Computed values

We ran vdW-DF3-opt1 on the (100) surface of LiZnPO4 in I-4 (9.5 Å film) and found that its calculated band gap is 3.8 eV.
We ran HSE06 on a (10-10)-oriented trigonal NiAgCu4 surface in P-3m1 (6.7 Å slab) and found that its calculated band gap is 0.0 eV.
We ran r2SCAN+D3(BJ) on an isolated sheet of rhombohedral VTe2 in R3m (4-layer stack) (remark: doubtful: the gap is so narrow that the bands may be crossed or inverted) and found that its calculated band gap is 0.1 eV.
We ran HSE06 on a film, in (010) orientation, of Ag2PdF4 (thickness ≈ 9 Å, indices referred to the ordered cell, Br substituted for the outermost F) and found that its calculated band gap is 2.7 eV.